Calculated properties

Within r2SCAN+rVV10, the ligand transfer F* + TiCl4 → Cl* + TiFCl3, which hands Cl to a top Zn atom (originally bonded to 4 F and 1 O) on fluorinated wurtzite ZnO(10-10), with 11.9 F per nm² (1.34 nm² cell) (remark: the saddle covers only part of the step; the surface is metastable, as it has a lower form) is found to have a Bader charge of the reacting Zn atom at the transition state of 1.41 e, a Bader charge of the reacting F atom at the transition state of -0.78 e, a Bader charge of the reacting Ti atom at the transition state of 2.15 e and a Bader charge of the reacting Cl atom at the transition state of -0.64 e.
Within r2SCAN+rVV10, the ligand transfer F* + SiCl4 → Cl* + SiFCl3, which hands Cl to a top Zn atom (originally bonded to 5 F) on ZnF2 surface with (110) orientation (A = 1.65 nm² per surface cell) is found to have a Bader charge of the reacting Zn atom at the transition state of 1.49 e, a Bader charge of the reacting F atom at the transition state of -0.82 e, a Bader charge of the reacting Si atom at the transition state of 3.02 e and a Bader charge of the reacting Cl atom at the transition state of -0.69 e.